triclinic C4H5N3O2 (#1), 6 GPa | rVV10 | calculated direct gap E_g,dir: 1.682 eV